DFT results

| crystal | space group | functional | result |
|---|---|---|---|
| intermetallic Y$_3$Pd$_3$Cu$_2$ | Cmcm | r2SCAN meta-GGA | optical reflectivity R at 450 nm 46 %; optical reflectivity R at 550 nm 49 %; optical reflectivity R at 633 nm 55 %; optical reflectivity R at 650 nm 56 % |
| EuY2UN4 | P21/m | HSE06 hybrid DFT | calculated band-gap energy 0.00 eV |
| Ca$_2$CuP$_2$O$_8$ | P-1 | r2SCAN meta-GGA | net magnetic moment μ 0.08 μB per atom |
| calcium copper gold germanide CaCuAuGe$_2$ | I-4m2 | r2SCAN meta-GGA | stiffness coefficient c$_{11}$ 143 GPa; stiffness coefficient c$_{12}$ 33.2 GPa; stiffness coefficient c$_{13}$ 71.1 GPa; stiffness coefficient c$_{33}$ 154 GPa; stiffness coefficient c$_{44}$ 27.1 GPa; stiffness coefficient c$_{66}$ 18.5 GPa |
| NaEr(SO4)2 | P21/m | r2SCAN meta-GGA | avg. Bader vol. (Na) 8.6 Å³; avg. Bader vol. (Er) 12.4 Å³; avg. Bader vol. (S) 3.4 Å³; avg. Bader vol. (O) 15.3 Å³ |
| VZn3Ga3 | R-3m | r2SCAN meta-GGA | elastic shear modulus 64.1 GPa; elastic modulus (E) 160 GPa; Poisson's coefficient ν 0.25; crystallographic density D$_x$ 6.96 g cm⁻³; bulk modulus (K) 105 GPa; universal elastic anisotropy (A$_U$) 0.35 |
| intermetallic ScRu$_2$Al | Imm2 | r2SCAN meta-GGA | avg. Bader vol. (Sc) 9.7 Å³; avg. Bader vol. (Ru) 21.1 Å³; avg. Bader vol. (Al) 8.0 Å³ |
| intermetallic Sc$_2$Co$_2$AgZn$_5$ | P4/mbm | r2SCAN meta-GGA | magnitude of e²qQ/h at the Co site 23.4 MHz; highest Co NQR frequency 5.00 MHz; electric field gradient (EFG) V$_{zz}$ at silver nuclei 0.99 ×10²¹ V/m²; EFG asymmetry parameter η at the Ag site 0.00 |
| intermetallic LaRhGa$_4$ | Cmcm | r2SCAN meta-GGA | Bader partial charge averaged over La sites 1.41 e; Bader partial charge averaged over Rh sites -1.12 e; Bader partial charge averaged over Ga sites -0.07 e |
| intermetallic YMg | Cmmm | r2SCAN meta-GGA | Bader partial charge averaged over Mg sites -0.58 e |
| thallium silver cobalt fluoride TlAg$_2$CoF$_8$ | P2/m | r2SCAN+U shifted to the HSE06 gap | long-wavelength limit of the optical refractive index n$_∞$ 1.85; electronic part of the relative permittivity (ε$_{el}$) 3.44; index of refraction at 589 nm 2.23; optical birefringence (λ → ∞) 0.413; Δn at 589 nm 1.001; photon energy at which the direct absorption coefficient reaches 1 μm⁻¹ 2.28 eV |
| intermetallic SmNiGa$_2$ | Cmmm | r2SCAN meta-GGA | number of 5d electrons per samarium atom in filled states 2.1; occupied Sm 5d band center relative to the Fermi level -2.23 eV; number of 3d electrons per nickel atom in filled states 8.8; occupied Ni 3d band center relative to the Fermi level -1.99 eV; number of 4s electrons per gallium atom in filled states 1.1; occupied Ga 4s band center relative to the Fermi level -6.64 eV |
| BiBaS$_2$F | P4/nmm | r2SCAN+rVV10 | number of 3p electrons per sulfur atom in filled states 4.9; occupied S 3p band centre relative to the VBM -1.56 eV; number of 2p electrons per fluorine atom in filled states 5.8; occupied F 2p band centre relative to the VBM -3.67 eV |
| ScPtZn3 | Pm-3m | r2SCAN meta-GGA | plasma frequency 3.12 eV; root-mean-square Fermi velocity 3.56 ×10⁵ m/s; resistivity–mean free path product (ρλ) 20.4 ×10⁻¹⁶ Ω m² |
| niobium rhodium sulfide Nb$_2$RhS$_6$ | C2/m | r2SCAN+rVV10 | optical reflectivity R at 450 nm 34 %; optical reflectivity R at 550 nm 35 %; optical reflectivity R at 633 nm 36 %; optical reflectivity R at 650 nm 35 % |
| AgLa$_4$Te$_2$Se | P2/m | r2SCAN+rVV10 | calculated band-gap energy 0.00 eV |
| magnesium zirconium nitride MgZr$_3$N | C2/m | r2SCAN meta-GGA | magnitude of e²qQ/h at the N site 0.784 MHz; highest N NQR frequency 0.775 MHz |
| intermetallic HfCr$_2$Al$_5$ | I4/mmm | r2SCAN meta-GGA | unscreened free-electron (Drude) plasma energy 3.12 eV; smallest principal Drude plasma energy ħω_p 2.52 eV; energy of the lowest plasmon mode 17.05 eV; percentage of solar radiation absorbed by an opaque slab 44 %; visible light transmittance of a 10 nm film 19 %; width of the hyperbolic region 0.00 eV |
| intermetallic LaIr$_2$GaSn | P4/nmm | r2SCAN meta-GGA | stiffness coefficient c$_{11}$ 171 GPa; stiffness coefficient c$_{12}$ 127 GPa; stiffness coefficient c$_{13}$ 119 GPa; stiffness coefficient c$_{33}$ 181 GPa; stiffness coefficient c$_{44}$ 32.5 GPa; stiffness coefficient c$_{66}$ 31.5 GPa |
| LaScAl2 | P4/mmm | r2SCAN meta-GGA | number of 3p electrons per aluminum atom in filled states 2.2; occupied Al 3p band center relative to the Fermi level -2.14 eV |
| InTa7O19 | P-6c2 | r2SCAN meta-GGA | bulk modulus 206 GPa |
| lanthanum bismuth oxide LaBi$_2$O$_6$ | P-31m | r2SCAN meta-GGA | interband part of Im ε(ω) at a photon energy of 3 eV 1.6; interband part of Im ε(ω) at a photon energy of 5 eV 1.9 |
| strontium palladium germanide SrPdGe | I4$_1$md | r2SCAN meta-GGA | wavelength at the reflectance minimum 410 nm; reflectance at the dip 40 % |
| C9H4BrNS3 | C2/c | r2SCAN+rVV10 | number of 2p electrons per carbon atom in filled states 2.7; occupied C 2p band centre relative to the VBM -5.29 eV; number of 1s electrons per hydrogen atom in filled states 0.7; occupied H 1s band centre relative to the VBM -6.75 eV; number of 2p electrons per nitrogen atom in filled states 3.5; occupied N 2p band centre relative to the VBM -4.29 eV |
| sodium manganese bromide NaMn$_3$Br$_8$ | C2/m | r2SCAN+U+rVV10 | number of 3d electrons per manganese atom in filled states 5.2; occupied Mn 3d band center relative to the Fermi level -3.60 eV; number of 4p electrons per bromine atom in filled states 5.5; occupied Br 4p band center relative to the Fermi level -2.14 eV |
| intermetallic Sr$_3$PtGa$_3$ | C2/m | r2SCAN meta-GGA | relative change in magnetic moment per unit volumetric strain, (dM/M)/(dV/V) 0.66; bulk modulus (K) 40.6 GPa |
| yttrium indium oxide Y$_5$In$_2$O$_2$ | Imma | r2SCAN meta-GGA | number of 2p electrons per oxygen atom in filled states 4.9; occupied O 2p band center relative to the Fermi level -6.18 eV |
| lithium silver plutonium chloride Li$_2$AgPuCl$_8$ | P-1 | r2SCAN+U | occupied Cl 3p band centre relative to the VBM -2.09 eV |
| intermetallic Y$_3$RuGa$_3$ | C2/m | r2SCAN meta-GGA | ΔH$_f$ -0.68 eV per atom |
| calcium iridium boride Ca$_3$Ir$_2$B | C2/c | r2SCAN meta-GGA | real part of the dielectric function at 633 nm -1.8; Im(ε) at 633 nm 8.9 |
| calcium lanthanum iron oxide CaLaFe$_2$O$_6$ | Pmn2$_1$ | r2SCAN+U | bulk modulus 176 GPa |
| BaSr2Mg2 | P4/mbm | r2SCAN meta-GGA | density of states at the Fermi level 0.82 per eV per atom |